r²SCAN run on BaSrInGa (Amm2, #38) finished: mean imaginary part of the interband dielectric function from 800 to 2500 nm = 21
r²SCAN run on Ag5Au2Zn4 (C2/m) finished: mean imaginary part of the interband dielectric function from 800 to 2500 nm = 37